crystal  theory  minimum adsorbate–surface Cl–Co distance [Å]  minimum adsorbate–surface B–Co distance [Å]  Cl-B bond length of the adsorbed species [Å]
BCl<sub>2</sub> adsorbate on Co(0001)  rev-vdW-DF2  2.48  1.97  1.86